Computed values

We ran r²SCAN on LiAgHgSnS₃Te (P1) and found that its energy of mixing from Ag2HgSnS3Te and Li2HgSnS3Te in the Cm structure is -0.983 meV/atom.